[DD-RSH-CAM] β-MoSi2 (P6222), Au_i defect: nearest-neighbour Au–Si distance, charge state +1 = 2.21 angstrom, nearest-neighbour Au–Si distance, charge state -1 = 2.22 angstrom